DFT results

According to transition-state theory on rev-vdW-DF2//r²SCAN+rVV10, the reaction [C5H7O2]* + Mo(C6H6)2 → [C5H7O2]Mo(C6H6)* + C6H6 at a full inhibitor layer of acetylacetone (enol) (bound by Hacac → C5H7O2* + ½ H2; 3.4 per nm²) on clean TiN(100) (surface cell area 1.78 nm², p = 10 Pa) (remark: not checked against measurements; a higher saddle may lie on the way; a spectator ligand has slipped on or left its metal; a structure isn't fully relaxed; an unconfirmed saddle; its electronic state is in doubt; with estimated vibrations) has a log10 of the site-normalized net reaction rate in s⁻¹ at 150 °C, with competing channels neglected of -42.8, a log10 of the site-normalized net reaction rate in s⁻¹ at 250 °C, with competing channels neglected of -34.6 and a log10 of the site-normalized net reaction rate in s⁻¹ at 350 °C, with competing channels neglected of -29.0.
At the r²SCAN-D4//ωB97X-D3(BJ) level, the gas-phase dissociative ionization e⁻ + HfCl3(StBu) → HfCl3⁺ + StBu + 2 e⁻ (remark: not checked against measurements) shows a 0 K thermochemical limit for the reaction of 11.68 eV.
According to TASK, epsilon-CoSi (remark: not checked against measurements) has an AFS (sum of spin-up and spin-down) of 2.68 Å⁻², an average Fermi velocity of 1.90 ×10⁵ m/s and a Fermi-level DOS per atom of 0.133 states/(eV atom).
At the harmonic transition-state theory on RPBE//rev-vdW-DF2 level, the reaction HCN* → CN* + H* on Si/Ti-terminated Ti5Si3(0001) (remark: the program warned about an electronic state) shows a reactive sticking coefficient at 300 °C (log10) of 0.0.
At the harmonic transition-state theory on optB88-vdW//rev-vdW-DF2 level, decomposition of adsorbed Al(CH3)Br to adsorbed AlBr and adsorbed CH3 on the W(110) surface (remark: the same calculation in rev-vdW-DF2 missed its lab check on barriers; the barrier may be far too high, as the path may not begin at the reactant's lowest pose; no saddle, as the path falls straight to the products) shows a log10 of the reverse reaction rate per site in s⁻¹ at unit coverages and 300 °C of 8.7.
At the B3LYP-D4/C-PCM level, the first intermediate in the aqueous cleavage of the Si-O bond of Si(OH)3-OSn(OH)3 (a cluster model of a silicate of Sn) by F⁻ (3 further explicit waters, etchant at 1 mol/L, associative path; at this point: adduct) shows a Si–O_LG distance (LG: leaving group) of 1.703 Å, a d(Si–F) of the new bond of 1.759 Å and an entering group–reaction centre–leaving group bond angle of 180 degrees.
At the r²SCAN-D4//ωB97X-D3(BJ) level, the gas-phase dissociative ionization e⁻ + GaH2(OiPr) → GaH(OiPr) + H⁺ + 2 e⁻ (remark: not checked against measurements) shows a 0 K thermochemical limit for the reaction of 16.84 eV.
According to HSE06, a vacancy of Ge next to a vacancy of Si in zinc-blende SiGe (F-43m) (an ordered alloy, charge +1, spin 1/2, about Cs symmetry, nucleus: Si with 3 Ge at 2.42 to 2.54 Å, 3.65 Å from the atom with the most spin, mean of 2 alike) (remark: the isotropic part lacks core polarization) has a ²⁹Si isotropic hyperfine coupling constant of -31.8 MHz and a silicon-29 dipolar hyperfine coupling constant (A∥ − A_iso)/2 of -1.72 MHz.
According to scalar-relativistic r²SCAN, a single gas-phase pair of neutral Rb and Sn atoms (lowest state identified, spin-unrestricted SCF) has a net number of unpaired electrons at 0.7 Å of 3, a net number of unpaired electrons at 0.8 Å of 1, a net number of unpaired electrons at 0.9 Å of 1, a net number of unpaired electrons at 1 Å of 1, a net number of unpaired electrons at 1.1 Å of 1 and a net number of unpaired electrons at 1.2 Å of 1.
According to RPBE, the (107)[010] symmetric tilt grain boundary in C11b WSi2 (remark: not checked against measurements) has a GB energy of 2.080 J/m^2.
At the PBE0-D3(BJ)//ωB97X-D3(BJ) level, the gas-phase electron-impact dissociative ionization OsOF4 + e⁻ → O⁺ + OsF4 + 2e⁻ (remark: not checked against measurements; a ground state's spin is unsure) shows a 0 K thermochemical limit for the reaction of 18.42 eV.
At the transition-state theory on r²SCAN+rVV10 level, bis(cyclopentadienyl)nickel adsorbed on Ru(0001) (clean surface) (surface cell area 1.01 nm², p = 10 Pa) (remark: crowded by its periodic images; the adsorbed molecule has a nearly broken bond) shows a log10 of the equilibrium fractional coverage of the molecular (non-dissociated) precursor state at 250 °C, ignoring its reactions of 0.0.
According to LAK on r²SCAN geometries, a Zn atom (bonded to 4 O at 1.90 to 2.08 Å) in a-GaZnO (Ga:Zn = 2:1) (sample 1, generated by quenching, no defect introduced) (remark: such values missed their lab check; a learned potential made the glass) has an electric quadrupole interaction constant C_Q(⁶⁷Zn) of -16.1 MHz.
At the r²SCAN on r²SCAN+rVV10 geometries level, an O atom (bonded to H and C, and to Si of the surface) of intact adsorbed MeOH on adsorbate-free (111) surface of CoSi2 with Si/Co/Si as its top three atomic layers (coverage = 0.91/nm2) shows an O Bader charge (ground state) of -1.33 e, a Bader charge on O in the core-hole state, including the charge of the hole of -0.91 e and an extra electrons in the adsorbate's Bader volumes with the core hole relative to the ground state (overestimate of charge transfer) of 0.45.
According to CCSD(T)//ωB97X-D3(BJ), the NbF2⁻ + O dissociation channel of electron attachment to an isolated NbOF2 molecule (remark: not checked against measurements; some of this molecule's thresholds have a large triples correction) has a 0 K thermochemical limit for the reaction of 6.22 eV.
According to binary-encounter-Bethe (BEB) theory on Hartree-Fock orbitals with an ωB97M-V threshold, gaseous Ta(SH)3 (name: tris(sulfanyl)tantalum) (remark: not checked against measurements; Hartree-Fock's electronic state may differ from DFT's; a ground state's spin is unsure) has a maximum of the total ionization cross section σ_ion(E) for electron collisions of 16.4 Å² and an electron energy E_max at peak ionization cross section of 62 eV.
According to transition-state theory on PBE0-D3(BJ), the gas-phase reaction V(NHMe)4 → VH(NHMe)3 + HN=CH2 (remark: not checked against measurements; the saddle lies below the separated products) has a log10 of the HPL rate constant k∞ in s⁻¹ at 200 °C of -8.8, a log10 of the HPL rate constant k∞ in s⁻¹ at 300 °C of -4.9 and a log10 of the HPL rate constant k∞ in s⁻¹ at 400 °C of -2.2.
At the PBEsol level, polar orthorhombic (Pca21) ZrO2 with Sn on 18.8% of the cation sites (relaxed lattice parameters and positions (zero stress), one Zr26Sn6O64 SQS, no configurational averaging) (remark: not checked against measurements) shows a lattice constant a of 5.290 Å, a cell parameter b of 5.042 Å and a lattice constant c of 5.083 Å.
At the transition-state theory on optB88-vdW//r²SCAN+rVV10 level, the reaction N-H* + Ru(EtCp)2 → N-Ru(EtCp)* + EtCpH (Ru(EtCp)2 = bis(ethylcyclopentadienyl)ruthenium) on a-Si3N4 surface bearing 4.3 NH2 groups and 4.3 NH groups per nm² (surface cell area 1.16 nm², p = 10 Pa) (remark: not checked against measurements; its edge-sharing tetrahedra may be unusually reactive; one patch of a glass that a learned potential made; the slab has a lower form) shows a log10 of the desorption rate constant of the gaseous product in s⁻¹ at 250 °C of 12.5.
At the r2SCAN level, a Ga atom (with a share of the trapped electrons; neighbours O at 1.86, 1.87 and 2.01 Å; nearest metal Ga at 2.38 Å; 4.33 Å from the defect) at an O vacancy holding one H (charge -1; as H on metal; the missing O was bonded to 3 Ga; nearest metals Ga at 1.8 Å, Ga at 1.9 Å, Ga at 2.3 Å, Zn at 3.1 Å and Zn at 3.2 Å) in amorphous Ga-Zn oxide (Ga:Zn = 1:1) (remark: a learned potential made the glass; metals trap two of the electrons, and in HSE06 such forms are almost never as stable as charge +1) shows a change in s-orbital occupation in the atomic sphere relative to the same atom in the defect-free structure of 0.13.
According to ωB97M-V//ωB97X-D3(BJ), the gas-phase dissociation nPrCHO⁺ → CH3CH2CH2CO + H⁺ (parent molecule: butanal) (remark: not checked against measurements) has an energy of dissociation at 0 K of 7.50 eV.
According to r2SCAN, interstitial H next to interstitial H in 2H-WS2 (P63/mmc) (2H polytype, at the measured lattice, charge 0, C2h symmetry, atom: the other of the defect's two H, with 1 H as neighbours) has a single-atom spring constant k_max along the stiffest direction with all other atoms clamped of 32.6 eV/Å², a self-force constant along the middle principal axis with the rest of the lattice frozen of 1.33 eV/Å², an on-site IFC (softest axis, other atoms fixed) of 0.78 eV/Å² and a harmonic zero-point energy difference (H minus D) of 59 meV.
According to r2SCAN, an In atom (bonded to 6 O; to 5 O without the defect; 3.56 Å from the defect) at an O vacancy holding two H (charge 0; as two H on metals; the missing O was bonded to 1 In and 3 Zn; nearest metals Zn at 2.0 Å, Zn at 2.1 Å, In at 2.4 Å, Zn at 2.6 Å and Zn at 2.6 Å) in amorphous In-Zn oxide (In:Zn = 1:5) (remark: not checked against measurements; a learned potential made the glass; with the core hole its sign may differ) has an In 1s XPS binding energy shift (initial-state approximation) referenced to the mean of all In sites in the defect-free film of 0.49 eV and an In 1s binding energy shift in the initial-state approximation, relative to the same atom without the defect of -0.09 eV.
At the harmonic transition-state theory on RPBE//rev-vdW-DF2 level, the reaction (CH3)2NNH2* → N(CH3)2* + NH2* on Rh(111) precovered with 6.0 N per nm² (1.01 nm² cell) (remark: the layer has a lower arrangement that the search missed; the layer rearranges into a higher form than its reference, and a lower one may exist; any barrier to entering the layer is left out) shows a log10 γ (reaction probability per gas-phase collision with the surface, no blocking by the layer, 300 °C) of -7.7.
At the HSE06 level, a vacancy of Ge in diamond-cubic Ge (Fd-3m) (net spin 1 μB at charge -1 and 2 μB at charge -2, in a metastable form at charge -1) (remark: the spin is unsure; less sure for a partly filled level; depends on the cell's size) shows a generalised configuration coordinate offset ΔQ between the -1 and -2 charge states of 1.10 amu^½ Å and a maximum atomic displacement between charge states -1 and -2 of 0.04 Å.
At the a collision-limit estimate on CCSD(T)//PBE0-D3(BJ) level, the gas-phase reaction Hf(SiH3)(NMe2)3 → Hf(SiH3)(NMe2)2 + NMe2 (remark: not checked against measurements) shows a log10(k∞,max/s⁻¹) at 200 °C of -26.6, a log10(k∞,max/s⁻¹) at 300 °C of -18.3 and a log10(k∞,max/s⁻¹) at 400 °C of -12.5.
At the CCSD(T)//PBE0-D3(BJ) level, the gas-phase reaction Mg(EtCp)2 + HF → Mg(EtCp)F + EtCpH (remark: not checked against measurements; the reactants first form a complex; the barrier from the reactants' complex may be much higher) shows a single-step enthalpy barrier at 298 K from separated reactants of -21.6 kJ/mol.
According to DD-PBE0 on HSE06 geometries, a vanadium interstitial defect in Si (charge 0, spin 5/2, about Td symmetry, nucleus: Si with 4 Si at 2.31 to 2.35 Å, 4.8 Å from the atom with the most spin, mean of 4 alike) (remark: the ground state is unsure) has a N↑ − N↓ in the atom's Voronoi cell of 0.024 electrons.
According to PBEsol, ZrPdSb (Pnma, No. 62) (after r2SCAN structural relaxation, unit cell with b < a < c) has an areal ballistic conductance for transport normal to the (111) plane of 0.253 ×10¹⁵ S/m².
According to r²SCAN + harmonic transition-state theory, a regular Al-O bond near the interface of amorphous HfO2 on amorphous Al2O3 (0.3 Å into the amorphous Al2O3 from interface 2, total charge 0, reaction: among the atoms of Al-O + H2, a step that breaks H-H and forms Hf-H, Hf-H and O-H) (remark: one path at one site in one model; a more direct path may be much lower; only H's modes are counted; no tunnelling; not checked against measurements) has a hydrogen/deuterium rate ratio of the forward reaction at 125 °C of 2.4, a hydrogen/deuterium rate ratio of the forward reaction at 400 °C of 2.2, a kinetic isotope effect on the reverse rate constant, kH/kD, at 125 °C of 3.1 and a kinetic isotope effect on the reverse rate constant, kH/kD, at 400 °C of 2.1.
At the PBE0-D3(BJ)//ωB97X-D3(BJ) level, the gas-phase dissociative ionization e⁻ + FeCpEt(CO) → FeEt(CO)⁺ (rearranged) + Cp + 2 e⁻ (remark: not checked against measurements; a ground state's spin is unsure) shows a 0 K thermochemical limit for the reaction of 10.00 eV.
At the HSE06 on r²SCAN geometries level, an In atom (bonded to 5 O; to 6 O without the defect; 3.75 Å from the defect) at an O vacancy holding two H (charge 0; as two H on metals; the missing O was bonded to 2 In, 1 Ga and 1 Zn; nearest metals Zn at 1.9 Å, In at 2.2 Å, Ga at 2.3 Å, In at 2.6 Å and Zn at 3.1 Å) in amorphous In-Ga-Zn oxide (In:Ga:Zn = 2:1:2) (remark: such values missed their lab check, which had only other elements; a learned potential made the glass; includes a lasting rearrangement of the glass) shows a ¹¹⁵In quadrupole coupling C_Q (eQV_zz/h) of -356 MHz.